Simulation summary

compound  space group  case  method  remark  result
rhombohedral Bi2Se3  R-3m  interstitial Pt  r2SCAN+rVV10  -  Q$_{Bader}$(Pt), q = +4 0.23 e; Q$_{Bader}$(Pt), q = +3 0.19 e; Q$_{Bader}$(Pt), q = 0 -0.28 e
alpha-TeO$_2$  P4$_1$2$_1$2  platinum substitutional on tellurium  r2SCAN  this charge state isn't settled  Q$_{Bader}$(Pt), q = +3 1.52 e; Q$_{Bader}$(Pt), q = +1 1.52 e; Q$_{Bader}$(Pt), q = 0 1.40 e; Q$_{Bader}$(Pt), q = -1 1.20 e; Q$_{Bader}$(Pt), q = -2 0.90 e; Q$_{Bader}$(Pt), q = -4 0.54 e
rutile SnO$_2$  P4$_2$/mnm  platinum substitutional on tin  r2SCAN  this charge state isn't settled  Q$_{Bader}$(Pt), q = +2 1.96 e; Q$_{Bader}$(Pt), q = +1 1.89 e; Q$_{Bader}$(Pt), q = 0 1.71 e
BiSbTe$_3$  P2/m  platinum substitutional on antimony, an ordered alloy  r2SCAN+rVV10  -  Q$_{Bader}$(Pt), q = +1 -0.28 e; Q$_{Bader}$(Pt), q = -1 -0.34 e
greenockite (CdS)  -  platinum at an interstitial site  r2SCAN+rVV10  -  Q$_{Bader}$(Pt), q = +2 0.23 e; Q$_{Bader}$(Pt), q = +1 -0.10 e; Q$_{Bader}$(Pt), q = 0 -0.30 e
InAlP2  P-4m2  Pt on Al's site  r2SCAN  -  Q$_{Bader}$(Pt), q = +2 -0.23 e; Q$_{Bader}$(Pt), q = 0 -0.22 e; Q$_{Bader}$(Pt), q = -2 -0.37 e
ordered Mg$_{0.5}$Zn$_{0.5}$O  Pmc2$_1$  platinum at an interstitial site, an ordered alloy  r2SCAN  this charge state isn't settled  Q$_{Bader}$(Pt), q = +4 1.36 e; Q$_{Bader}$(Pt), q = +2 0.63 e; Q$_{Bader}$(Pt), q = +1 0.17 e; Q$_{Bader}$(Pt), q = 0 -0.26 e